revTPSS gives Sc2AlInN4 [Cm] (remark: doubtful: it includes the strain energy of another functional's geometry) an energy of mixing from Sc3InN4 and Al3InN4 in the C2/m structure of 46.11 meV/atom.
PBE gives a (010) slab of AlBN2 [Cm] (5.3 Å film) an electron affinity of 3.01 eV.
PBE predicts that a (010) slab of TaMo [Cmmm] (9.3 Å film) has a mean distance to the nearest neighbour of 2.742 Å, a distance between the film's outermost nuclei of 6.994 Å and a shortest distance between two atoms of 2.717 Å.
PBE0+D4 predicts that a (11-20) slab of CuPt-ordered In0.5Ga0.5Sb (11.2 Å film) has an ionization potential of 5.16 eV.
PET-OMat-S (machine-learned potential) gives Ag2CuSn [Pmmn] a lowest optical phonon at the zone centre (negative if imaginary) of 16.98 cm⁻¹.
HSEsol predicts that a sheet of BP [P63/mmc] (2 layers) has an electron affinity of 4.75 eV.
SevenNet-0+D3(BJ) (machine-learned potential) gives SnAl2O4 [Ama2] a volume of 14.1 Å³/atom.
LDA gives a sheet of LiPO2H2 [C2/m] (1 layer) an electron affinity of 1.16 eV.